DFT results

Within r2SCAN+D3(BJ), Si_{Sn} in NiAs-type SnCu [P63/mmc] (1 in 16) is found to have an average DOS within approximately ±0.4 eV of the Fermi level of 0.315 states/eV per atom.